First-principles data

C interstitial near the nitrided SiO₂/4H-SiC interface on the polar faces, 1.8 Å into the amorphous SiO2 from interface 1, the Si face, (0001), of 4H-SiC against nitrided SiO2, bonded to 1 C + 1 H at charge +2, bonded to 1 C + 2 Si at charge -2, Fermi level at the VBM of 4H-SiC, against graphite
functional: r²SCAN
remark: one site in one model; not checked against measurements
formation energy (charge -1): 2.90 eV

Ru(CH₃C(CH₂)CH₃)Cl₃* on Al–Ru-terminated RuAl(110)
functional: r2SCAN+rVV10//rev-vdW-DF2
remark: the same calculation in rev-vdW-DF2 missed its lab check; the slab's lower magnetic state isn't used
formation energy (against Ru(s), CH4(g), HCl(g) and H2(g)): -0.52 eV

CHOH adsorbed on Ru(0001) precovered with 1.3 (Cp) per nm², 1.59 nm² cell
functional: optB88-vdW//rev-vdW-DF2
remark: the same calculation in rev-vdW-DF2 missed its lab check on clean surfaces; an adsorbed state may be short-lived
formation energy (against CH4(g), H2O(g) and H2(g)): 1.17 eV

interstitial O near the interface of amorphous Al2O3 on amorphous In3GaZn2O8, 0.3 Å into the amorphous Al2O3 from interface 1, bonded to 3 Al at charge 0, bonded to 3 Al + 1 In at charge -2, Fermi level at the VBM of amorphous In3GaZn2O8, against O2 molecules
functional: HSE
remark: one site in one model; not checked against measurements
formation energy (charge -2): 5.03 eV

cyclo[CH(O)CH₂CH₂CHCHCH₂CH₂CH](ads) on Ir(100)
functional: RPBE//rev-vdW-DF2
remark: the same calculation in rev-vdW-DF2 missed its lab check; some starts fell apart, so it may be short-lived
formation energy (against H2O(g), CH4(g) and H2(g)): 9.87 eV

SiH2Cl adsorbed on Si-terminated IrSi(011) (axes b < a < c) precovered with 4.4 PF3 per nm², 1.57 nm² cell
functional: optB88-vdW//rev-vdW-DF2
remark: the same calculation in rev-vdW-DF2 missed its lab check on clean surfaces
formation energy (against SiH4(g), HCl(g) and H2(g)): -1.37 eV
change in adsorption energy from the clean surface (positive if weaker): 0.95 eV

oxygen interstitial (O_i) in a-In-Ga-Zn-O with In:Ga:Zn = 1:1:2, site hosting a peroxide anion at net defect charge 0, cation–O distances 1.93 Å (Ga) and 2.04 Å (Zn) for one atom, 1.89 Å (Ga) and 1.97 Å (Zn) for the other, electron chemical potential at the CBM, ½O₂ reference state
functional: DD-PBE0
remark: a learned potential made the glass; not checked against measurements, and a related check on crystals missed; one site in one model
formation energy (charge -2): -2.55 eV

surface-bound CH₂CHCH₂ on aluminum-terminated NiAl(100)
functional: optB88-vdW//rev-vdW-DF2
remark: the same calculation in rev-vdW-DF2 missed its lab check
formation energy (against CH4(g) and H2(g)): 1.21 eV

O-vacancy defect near the interface between Al₂SiO₅ and GaN(0001), 3.7 Å into the amorphous Al2SiO5 from interface 2, the N face, (000-1), of GaN against Al2SiO5, at a site bonded to 1 Al + 1 Si, Fermi level at the VBM of GaN, against O2 molecules
functional: HSE
remark: one site in one model; not checked against measurements
formation energy (charge +1): 2.25 eV

CF adsorbed on Rh(100)
functional: RPBE//rev-vdW-DF2
remark: the same calculation in rev-vdW-DF2 missed its lab check
formation energy (against CH4(g), HF(g) and H2(g)): 1.47 eV

CH₃O adsorbate on Mo(321) precovered with acetylacetonate (acac) at an areal density of 1.8 nm⁻², 1.67 nm² cell, acac: acetylacetonate
functional: RPBE//rev-vdW-DF2
remark: the same calculation in rev-vdW-DF2 missed its lab check on clean surfaces; the layer has a lower arrangement that the search missed
formation energy (against CH4(g), H2O(g) and H2(g)): -0.12 eV

NiCl adsorbed on Ni-terminated δ-Ni2Si(100) (axes b < a < c) precovered with 5.7 I per nm², 1.05 nm² cell
functional: optB88-vdW//rev-vdW-DF2
remark: the same calculation in rev-vdW-DF2 missed its lab check on clean surfaces
formation energy (against Ni(s), HCl(g) and H2(g)): -1.45 eV
change in adsorption energy from the clean surface (positive if weaker): -0.12 eV